monoclinic Mg(BF₄)₂ [C2/c, No. 15]
functional: r2SCAN+rVV10
V_zz(Mg): 0.87 ×10²¹ V/m²
Mg quadrupolar asymmetry parameter η_Q: 0.81
absolute value of the nuclear quadrupole coupling constant of magnesium: 4.20 MHz
highest ν_NQR(Mg): 1.15 MHz
V_zz(B): -0.83 ×10²¹ V/m²
B quadrupolar asymmetry parameter η_Q: 0.07

trigonal Rb₃AgPd₂F₉ [P3̄m1, No. 164]
functional: DFT-r2SCAN
V_zz(Ag): -0.38 ×10²¹ V/m²
Ag quadrupolar asymmetry parameter η_Q: 0.00

tetragonal Pd₁₅AgSn₄ [P4/mmm, No. 123]
functional: DFT-r2SCAN
V_zz(Ag): 0.61 ×10²¹ V/m²
Ag quadrupolar asymmetry parameter η_Q: 0.00

monoclinic Ti₆Pt₅Cu [C2/m, No. 12]
functional: DFT-r2SCAN
V_zz(Cu): 0.50 ×10²¹ V/m²
Cu quadrupolar asymmetry parameter η_Q: 0.45
absolute value of the nuclear quadrupole coupling constant of copper: 2.65 MHz
highest ν_NQR(Cu): 1.37 MHz

monoclinic Rh₃Bi₂S₂ [C2/m, No. 12]
functional: DFT-r2SCAN
V_zz(S): -4.79 ×10²¹ V/m²
S quadrupolar asymmetry parameter η_Q: 0.85
absolute value of the nuclear quadrupole coupling constant of sulfur: 8.03 MHz
highest ν_NQR(S): 4.47 MHz

rhombohedral KBi₂SbO₆ [R3, No. 146]
functional: DFT-r2SCAN
V_zz(K): 2.84 ×10²¹ V/m²
K quadrupolar asymmetry parameter η_Q: 0.00
absolute value of the nuclear quadrupole coupling constant of potassium: 4.14 MHz
highest ν_NQR(K): 2.07 MHz
V_zz(Sb): 1.82 ×10²¹ V/m²
Sb quadrupolar asymmetry parameter η_Q: 0.00

trigonal LaFeIrO₆ [P312, No. 149]
functional: r2SCAN+U
V_zz(La): -6.94 ×10²¹ V/m²
La quadrupolar asymmetry parameter η_Q: 0.00
absolute value of the nuclear quadrupole coupling constant of lanthanum: 34.6 MHz
highest ν_NQR(La): 7.41 MHz
V_zz(Fe): 1.95 ×10²¹ V/m²
Fe quadrupolar asymmetry parameter η_Q: 0.00

triclinic FeTe₆O₁₃ [P1̄, No. 2]
functional: r2SCAN+U
V_zz(Fe): -17.8 ×10²¹ V/m²
Fe quadrupolar asymmetry parameter η_Q: 0.93